compound & space group & system & functional & remark & result \\
\hline
antifluorite diiridium phosphide & - & (110) top surface, current in that plane and perpendicular to [1-10], single crystal with fully diffuse surfaces & r2SCAN + a Boltzmann size-effect model & not checked against measurements; its bulk resistivity comes from a calculation that missed its lab check; the lattice has imaginary phonons at 295 K in one or more functionals & square-wire resistivity at 295 K and 5 nm linewidth 18.5 μΩ-cm; square-wire resistivity at 295 K and 10 nm linewidth 11.1 μΩ-cm; square-wire resistivity at 295 K and 20 nm linewidth 7.34 μΩ-cm \\
cubic intermetallic LiRhIn2 & Fm-3m & averaged over orientations, single crystal with fully diffuse surfaces & r2SCAN + a Boltzmann size-effect model & not checked against measurements; its bulk resistivity comes from a calculation that missed its lab check & square-wire resistivity at 295 K and 5 nm linewidth 26.8 μΩ-cm; square-wire resistivity at 295 K and 10 nm linewidth 17.6 μΩ-cm; square-wire resistivity at 295 K and 20 nm linewidth 12.9 μΩ-cm; square-wire resistivity at 295 K and 50 nm linewidth 10.2 μΩ-cm \\
ThCr2Si2-type ScCo2Si2 & - & averaged over orientations, single crystal with fully diffuse surfaces & RPBE + a Boltzmann size-effect model & not checked against measurements; its bulk resistivity comes from a calculation that missed its lab check & square-wire resistivity at 295 K and 5 nm linewidth 51.5 μΩ-cm; square-wire resistivity at 295 K and 10 nm linewidth 35.4 μΩ-cm; square-wire resistivity at 295 K and 20 nm linewidth 27.2 μΩ-cm; square-wire resistivity at 295 K and 50 nm linewidth 22.5 μΩ-cm \\
tetragonal yttrium copper silicide (YCu2Si2) & I4/mmm & (101) top surface, current in that plane and perpendicular to [010], single crystal with fully diffuse surfaces & r2SCAN + a Boltzmann size-effect model & not checked against measurements; its bulk resistivity comes from a calculation that missed its lab check & square-wire resistivity at 295 K and 5 nm linewidth 36.5 μΩ-cm; square-wire resistivity at 295 K and 10 nm linewidth 23.2 μΩ-cm; square-wire resistivity at 295 K and 20 nm linewidth 16.4 μΩ-cm \\
CrB-type HfAl & Cmcm & (111) top surface, current in that plane and perpendicular to [10-1], single crystal with fully diffuse surfaces & r2SCAN + a Boltzmann size-effect model & not checked against measurements; its bulk resistivity comes from a calculation that missed its lab check & square-wire resistivity at 295 K and 5 nm linewidth 88.7 μΩ-cm; square-wire resistivity at 295 K and 10 nm linewidth 64.9 μΩ-cm; square-wire resistivity at 295 K and 20 nm linewidth 53.2 μΩ-cm \\
CrB-type ScSi & Cmcm & (011) top surface, current along [100], single crystal with fully diffuse surfaces & r2SCAN + a Boltzmann size-effect model & not checked against measurements; its bulk resistivity comes from a calculation that missed its lab check & square-wire resistivity at 295 K and 5 nm linewidth 155 μΩ-cm; square-wire resistivity at 295 K and 10 nm linewidth 100 μΩ-cm; square-wire resistivity at 295 K and 20 nm linewidth 72.9 μΩ-cm \\
NaTl-type LiZn & Fd-3m & averaged over orientations, single crystal with fully diffuse surfaces & RPBE + a Boltzmann size-effect model & not checked against measurements; its bulk resistivity comes from a calculation that missed its lab check & square-wire resistivity at 295 K and 5 nm linewidth 26.3 μΩ-cm; square-wire resistivity at 295 K and 10 nm linewidth 17.4 μΩ-cm; square-wire resistivity at 295 K and 20 nm linewidth 12.9 μΩ-cm; square-wire resistivity at 295 K and 50 nm linewidth 10.4 μΩ-cm \\
hexagonal intermetallic LuCd2 & P6/mmm & averaged over orientations, single crystal with fully diffuse surfaces & PBEsol + a Boltzmann size-effect model & not checked against measurements; its bulk resistivity comes from a calculation that missed its lab check; the phonons aren't converged; the lattice has imaginary phonons at 295 K in one or more functionals & square-wire resistivity at 295 K and 5 nm linewidth 39.2 μΩ-cm; square-wire resistivity at 295 K and 10 nm linewidth 27.4 μΩ-cm; square-wire resistivity at 295 K and 20 nm linewidth 21.5 μΩ-cm; square-wire resistivity at 295 K and 50 nm linewidth 18.2 μΩ-cm \\